Computed values

monoclinic HfO2 in P21/c, Nb on Hf's site, charge -1, spin 1, about C1 symmetry, nucleus: Hf with 7 O at 2.05 to 2.26 Å, 3.39 Å from the atom with the most spin
functional: r2SCAN on HSE06 geometries
remark: hardly checked against measurements for such a metal; the isotropic part lacks core polarization
isotropic component of the ¹⁷⁷Hf hyperfine tensor: 2.95 MHz
dipolar ¹⁷⁷Hf hyperfine coupling constant T (A∥ = a_iso + 2T): -0.08 MHz